Calculated properties

* AlPt3 (space group I4/mcm, #140), platinum-site palladium (Pd_Pt) (site 1 of 2), sublattice concentration 1/24: r2SCAN meta-GGA energy of substitution 0.12 eV
* Zr8Sc (space group P6/mmm, #191), (10-10) slab, 22.3 Å thick film: HSE12 theoretical Eg 0.00 eV
* AuLaS2 (space group Pmma, #51), (001) slab, 17.3 Å thick film: HSE06 hybrid DFT conduction band minimum below the vacuum level 3.76 eV
* Ru2Co (space group P-3m1): HISS theoretical Eg 0.00 eV
* Bi4Y5Te (space group I4/m, #87): PET-OMat-S (machine-learned potential) volume per atom 31.4 Å^3/atom
* BiTiSe2 (space group P-6m2, #187): PBEsol+DMFT maximum dynamically screened moment of a d shell in the paramagnetic state 0.378 μB, largest unscreened (instantaneous) d-shell local moment 1.567 μB
* Ba2IrO4 (space group I4/mmm), P substituting for Ir, 1 in 5: MS-B86bl density of states within about 0.4 eV of the Fermi energy 0.360 states/eV per atom
* NbTaSr3O8 (space group R3m, #160): SevenNet-0 (machine-learned potential) frequency of the highest optical mode at Γ in the computed cell 864.9 cm⁻¹
* Mo4W2Nb (space group I4mm, #107), (110) slab, 11.1 Å thick film: HISS (remark: doubtful: it includes the strain energy of another functional's geometry) E_surf 3.60 J m-2
* TlNa2PS4 (space group I-42m, #121), (100) slab, 7.0 Å thick film: DFT-LDA conduction band minimum below the vacuum level 3.47 eV
* CaSr4Te5 (space group I4/mmm, #139), neutral vacant tellurium site (Va_Te) (next to 6 Sr), simulation box of 30 atoms: r2SCAN+D3(BJ)-ATM net spin magnetisation per cell 0.000 μB, highest spin magnetic moment among all atomic sites 0.000 μB
* ZrRb2Br6 (space group Fm-3m, #225): DFT-LDA (remark: doubtful: it includes the strain energy of another functional's geometry) E_f -1.90 eV per atom
* GaZn2Y, (10-10)-oriented film, around 7 Å in thickness, indices relative to the ordered structure's axes, outermost Y exchanged for Dy: DFT (PBEsol) (remark: doubtful: the run may have ended in a false, metastable or unconverged electronic or spin state) vacuum work function 3.11 eV
* In2Ga3AsSb4 (space group Imm2), (010) surface, 8.8 Å film: HISS valence band maximum below the vacuum level 5.05 eV
* CuBi (space group Pmma), sheet, 2 layers: HSE06+D3(BJ) (remark: doubtful) density of states within about 0.2 eV of the Fermi energy 0.215 states/eV per atom
* AlNi4 (space group Imma, #74), (001) slab, 11.9 Å thick film: r2SCAN meta-GGA vacuum work function 4.25 eV